Computed values

formula	system	method	remark	log10 of the reverse rate constant in s⁻¹ at 300 °C, per site at unit coverages
the reaction Ru(C6H6)(chd)* → Ru(cyclo[CCHCHCHCHCH])(chd)* + H* on Ru(10-11)	chd: 1,3-cyclohexadiene	harmonic transition-state theory on optB88-vdW//rev-vdW-DF2	the same calculation in rev-vdW-DF2 missed its lab check on barriers; an adsorbate's ring lies on the surface, and has nearly left its metal	-18.3
Mo(CH2CHCH2)(CO)2(ads) → Mo(CH2CHCH2)(CO)(ads) + CO(ads) on Mo(111)	-	harmonic transition-state theory on r2SCAN+rVV10//rev-vdW-DF2	the same calculation in rev-vdW-DF2 missed its lab check on barriers; a lower minimum than the products' lies just after the saddle	12.3